First-principles data

Q: What does r²SCAN give for KNa11 (P6/mmm, no. 191)?
A: The resistivity times mean free path along worst axis is 19.7 ×10⁻¹⁶ Ω m².